Calculated properties

Q: What does DFT (r2SCAN) give for Y3Pt2Ga7 [Cmmm]?
A: The mean Bader charge (Y) is 1.68 e, the mean Bader charge (Pt) is -1.72 e and the mean Bader charge (Ga) is -0.23 e.

Task: estimate the DFT (r2SCAN) result for Sr2CuAu3As4 [P-4m2].
Answer: electrons per atom (filled shells, As 4p) 4.0 and band centre from the Fermi level (filled shells, As 4p) -3.60 eV

Q: What does DFT (r2SCAN) give for Ta7Nb2 [P-3m1]?
A: The permittivity at 633 nm (ε1) is -3.7 and the permittivity at 633 nm (ε2) is 7.7.

Q: What does hybrid DFT (HSE06) give for Np2Ti2O5S2 [I4/mmm]?
A: The theoretical band gap is 0.50 eV.